Calculated properties

When Sr5In2N4 in Cmce is calculated with r²SCAN, the energy above the hull (EAH) is 0.0 meV atom⁻¹, the atomization energy per atom is 3.67 eV atom⁻¹, the total DOS at the Fermi energy is 0.17 per eV per atom and the unrenormalised electronic heat capacity coefficient is 4.4 mJ/(mol K²).
When ZnIn4 in I4/mmm is calculated with r²SCAN, the energy above the hull (EAH) is 71 meV atom⁻¹.
We ran r2SCAN+rVV10 on Rb2ScNpS4 in P2/m and found that its energy above the hull (EAH) is 21 meV atom⁻¹, its atomization energy per atom is 4.84 eV atom⁻¹ and its theoretical density is 4.59 g/cm^3.
When YFeC in No. 131 is calculated with r²SCAN, the energy above the hull (EAH) is 26 meV atom⁻¹, the total DOS at the Fermi energy is 0.42 per eV per atom and the unrenormalised electronic heat capacity coefficient is 2.97 mJ/(mol K²).
We ran r²SCAN on ZrMnAl in No. 74 and found that its energy above the hull (EAH) is 26 meV atom⁻¹.
We ran r²SCAN on Y3CP in No. 63 and found that its energy above the hull (EAH) is 53 meV atom⁻¹, its total DOS at the Fermi energy is 0.46 per eV per atom and its unrenormalised electronic heat capacity coefficient is 5.45 mJ/(mol K²).
When CeDyZn2As2O2 in No. 99 is calculated with r²SCAN (remark: 4f levels left out), the energy above the hull (EAH) is 7 meV atom⁻¹.
When VZn2 in No. 139 is calculated with r²SCAN, the energy above the hull (EAH) is 1 meV atom⁻¹.
When Mn(CO3)(O2) in No. 1 is calculated with r2SCAN+U+rVV10, the energy above the hull (EAH) is 194 meV atom⁻¹ and the theoretical density is 2.87 g/cm^3.
We ran r²SCAN on YRh2Sn in No. 194 and found that its energy above the hull (EAH) is 39 meV atom⁻¹.
When MgIn8 in No. 139 is calculated with r²SCAN, the energy above the hull (EAH) is 24 meV atom⁻¹.
When Mn2Ir in No. 62 is calculated with r²SCAN, the energy above the hull (EAH) is 58 meV atom⁻¹.
We ran r²SCAN on Sm2Pd2Cd in No. 127 and found that its energy above the hull (EAH) is 0.0 meV atom⁻¹.
We ran r2SCAN+rVV10 on K2CaNpTe4 in No. 10 and found that its energy above the hull (EAH) is 16 meV atom⁻¹.
When ScNb2Mn9 in No. 12 is calculated with r²SCAN, the energy above the hull (EAH) is 69 meV atom⁻¹.
When Ti3Mn2Au in No. 123 is calculated with r²SCAN, the energy above the hull (EAH) is 42 meV atom⁻¹.